(10-10)-oriented AgScSe2 surface (P-3m1, no. 164), t_film = 10.0 Å | HSE | computed electronic band gap 1.74 eV
ordered V2In0.5Ga0.5C (P-6m2, no. 187) | r²SCAN+rVV10 | DOS near E_F (about ±0.2 eV) 0.589 states/eV per atom